1. low-density a-InGaZnO$_4$ (ρ = 5.53 g/cm³), O atom (bonded to 1 In, 1 Ga and 2 Zn at 1.91 to 2.23 Å), quenched structure 4, no defects: r²SCAN (remark: such values missed their lab check; a learned potential made the glass) oxygen-17 quadrupolar coupling C_Q 1.77 MHz, asymmetry parameter η of the electric field gradient tensor 0.82